the gas-phase abstraction Co(acac)2 + CH3 → Co(CH3C(O)CHC(CH2)O)(acac) + CH4, acac: acetylacetonate by PBE0-D3(BJ)//ωB97X-D3(BJ) (remark: the same calculation in ωB97M-V missed its lab check on transition metals' reaction enthalpies) => enthalpy change from reactants to products at 298 K -48.9 kJ/mol
gas-phase proton-transfer reaction HfI4 + HBr → HfBrI3 + HI by PW6B95-D3(BJ)//ωB97X-D3(BJ) (remark: the same calculation in ωB97M-V missed its lab check on transition metals' reaction enthalpies) => enthalpy change from reactants to products at 298 K -12.3 kJ/mol
the gas-phase addition MoOCl3 + SiH2Cl2 → Mo(SiH2ClO)Cl4 by PW6B95-D3(BJ)//ωB97X-D3(BJ) (remark: not checked against measurements) => enthalpy change from reactants to products at 298 K -27.6 kJ/mol
PtF6 + In(CH3)3 → Pt(CH3)F5 + In(CH3)2F (gas-phase ligand exchange) by PBE0-D3(BJ)//ωB97X-D3(BJ) (remark: not checked against measurements; a species has a lower, rearranged form; strong spin-orbit coupling is left out; a species is a high-lying triplet, not what would really form) => enthalpy change from reactants to products at 298 K -214.6 kJ/mol
oxidative addition of CH4 to Rh(C2H4)(acac) in the gas phase, giving RhH(C2H4)(acac)(CH3), acac: acetylacetonate by PW6B95-D3(BJ)//ωB97X-D3(BJ) (remark: the same calculation in ωB97M-V missed its lab check on transition metals' reaction enthalpies) => enthalpy change from reactants to products at 298 K 1.8 kJ/mol
formation of Ir(C2H5)Cl3I from IrCl3 and CH3CH2I by gas-phase oxidative addition by PBE0-D3(BJ)//ωB97X-D3(BJ) (remark: the same calculation in ωB97M-V missed its lab check on transition metals' reaction enthalpies; strong spin-orbit coupling is left out; the path may end in a higher isomer of the product) => enthalpy change from reactants to products at 298 K -91.5 kJ/mol
the gas-phase reaction CH2CCHCHCHCCH → CHCCHCCHCCH + H2 by optB88-vdW//PBE0-D3(BJ) (remark: not checked against measurements) => molar enthalpy of reaction at 298 K 198.9 kJ/mol
the gas-phase protolysis Al(NH2)2Cl + NH3 → Al(NH2)3 + HCl by CCSD(T)//ωB97X-D3(BJ) => enthalpy change from reactants to products at 298 K 78.9 kJ/mol
NbI5 + SiCl4 → NbClI4 + SiCl3I (gas-phase ligand exchange) by PW6B95-D3(BJ)//ωB97X-D3(BJ) (remark: not checked against measurements) => enthalpy change from reactants to products at 298 K 14.6 kJ/mol
gas-phase oxidative addition MoCp2 + GeH4 → MoH(GeH3)Cp2 by PW6B95-D3(BJ)//ωB97X-D3(BJ) (remark: the same calculation in ωB97M-V missed its lab check on transition metals' reaction enthalpies) => enthalpy change from reactants to products at 298 K -153.4 kJ/mol
gas-phase abstraction Ti(N(CH3)2)2Cl2 + SiCl3 → Ti(N(CH3)2)2Cl + SiCl4 by r²SCAN-D4//ωB97X-D3(BJ) (remark: the same calculation in ωB97M-V missed its lab check on transition metals' reaction enthalpies) => enthalpy change from reactants to products at 298 K 14.2 kJ/mol
the gas-phase protolysis TiH3I + H2 → TiH4 + HI by PBE0-D3(BJ)//ωB97X-D3(BJ) (remark: the same calculation in ωB97M-V missed its lab check on transition metals' reaction enthalpies) => enthalpy change from reactants to products at 298 K 186.6 kJ/mol
Al(CH3)2Cl + BCl3 → Al(CH3)Cl2 + BCl2CH3 (gas-phase ligand exchange) by r²SCAN-D4//ωB97X-D3(BJ) (remark: not checked against measurements) => enthalpy change from reactants to products at 298 K -96.7 kJ/mol
homogeneous gas-phase silylation step HfI4 + SiHCl3 → Hf(SiCl3)I3 + HI by ωB97M-V//ωB97X-D3(BJ) (remark: not checked against measurements; an atom bridges the metal and another atom in the product) => enthalpy change from reactants to products at 298 K 173.2 kJ/mol, ΔG_r at 1 bar and 100 °C 172.8 kJ/mol, ΔG_r at 1 bar and 200 °C 173.2 kJ/mol, ΔG_r at 1 bar and 300 °C 173.6 kJ/mol, ΔG_r at 1 bar and 400 °C 174.0 kJ/mol
the gas-phase ligand exchange GeCl(CH3)3 + Al(CH3)3 → Ge(CH3)4 + Al(CH3)2Cl by r²SCAN-D4//ωB97X-D3(BJ) (remark: not checked against measurements) => enthalpy change from reactants to products at 298 K -65.6 kJ/mol
formation of NiH(SiCl3)(CO)3 from Ni(CO)3 and SiHCl3 by gas-phase oxidative addition by ωB97M-V//ωB97X-D3(BJ) (remark: this method missed its lab check on transition metals' reaction enthalpies; the bond is only partly broken in the product) => enthalpy change from reactants to products at 298 K -29.2 kJ/mol, ΔG_r at 1 bar and 100 °C 32.3 kJ/mol, ΔG_r at 1 bar and 200 °C 49.8 kJ/mol, ΔG_r at 1 bar and 300 °C 67.2 kJ/mol, ΔG_r at 1 bar and 400 °C 84.6 kJ/mol